Within PBE+D3(BJ), Zn₄Te₃S (space group P4̄3m, No. 215) (-0.8% (001) biaxial strain) is found to have a hole conductivity effective mass (directional harmonic mean) of 0.210 mₑ, an energy difference ΔE with respect to the unstrained lattice of 0.555 meV per atom and a half-trace of the in-plane stress tensor (compression negative) of -0.580 GPa.
Within PBEsol, HfZr₃Se₈ (space group P4̄3m, No. 215) (remark: doubtful) is found to have a hole conductivity effective mass (directional harmonic mean) of 0.325 mₑ.
Within PBE, ScIn₂BN₄ (space group P3m1, No. 156) is found to have a hole conductivity effective mass (directional harmonic mean) of 0.424 mₑ.
Within PBEsol, BaPbSn₂O₆ (space group Cm, No. 8) (remark: doubtful: it relaxed to a cell whose proportions differ from the given one's by over 8%) is found to have a hole conductivity effective mass (directional harmonic mean) of 1.406 mₑ.
Within PBEsol, InNbC₂ (space group P6₃mc, No. 186) is found to have a hole conductivity effective mass (directional harmonic mean) of 0.757 mₑ.
Within LDA, a 2D sheet of Pb₃SO₆ is found to have a hole conductivity effective mass (directional harmonic mean) of 1.208 mₑ.
Within LDA, CdZnCl₂Br₂ (space group Cm, No. 8) is found to have a hole conductivity effective mass (directional harmonic mean) of 1.080 mₑ.
In₂Ga₂P₃Sb (space group Amm2, No. 38) was studied in LAK (remark: doubtful: the gap is so narrow that the bands may be inverted), where its hole conductivity effective mass (directional harmonic mean) equals 0.170 mₑ.
HfZr2TiO8 (space group Pm) (+3.6% uniaxial strain along [100], other dimensions held) was studied in PBE+U, where its hole conductivity effective mass (directional harmonic mean) equals 2.946 mₑ.
Within PBEsol, TlInClBr (space group P4mm) is found to have a hole conductivity effective mass (directional harmonic mean) of 0.421 mₑ.
BeCdSeS (space group Pmm2, No. 25) was studied in BLYP, where its hole conductivity effective mass (directional harmonic mean) equals 0.371 mₑ.
Within mBJ, CdZn₂S₂Se (space group P3m1, No. 156) is found to have a hole conductivity effective mass (directional harmonic mean) of 0.481 mₑ.